{"formula": "KFeF6", "sg": "R-3", "xc": "vdW-DF-cx", "largest single-site spin moment (m_max) [Bohr magnetons]": 2.287}
{"formula": "SmGd2AlN", "sg": "P4/mmm", "xc": "HSE06 hybrid DFT", "largest single-site spin moment (m_max) [Bohr magnetons]": 6.980}
{"formula": "CrCo2PtN", "sg": "P4/mmm", "xc": "M06-SX", "largest single-site spin moment (m_max) [Bohr magnetons]": 2.921}
{"formula": "ZrV3N4", "sg": "Cmmm", "xc": "HSE06 hybrid DFT", "remark": "doubtful", "largest single-site spin moment (m_max) [Bohr magnetons]": 1.685}
{"formula": "PuTe", "sg": "Pm-3m", "xc": "HSEsol", "largest single-site spin moment (m_max) [Bohr magnetons]": 5.657}
{"formula": "Sr4TiCoO8", "sg": "Cmmm", "case": "at p = 4 GPa", "xc": "HSE06 hybrid DFT", "largest single-site spin moment (m_max) [Bohr magnetons]": 1.010}
{"formula": "YTiTa2O8", "sg": "I-4", "xc": "MGGAC", "largest single-site spin moment (m_max) [Bohr magnetons]": 0.926}
{"formula": "KCrOsO6", "sg": "P312", "xc": "HSE06 hybrid DFT", "largest single-site spin moment (m_max) [Bohr magnetons]": 2.628}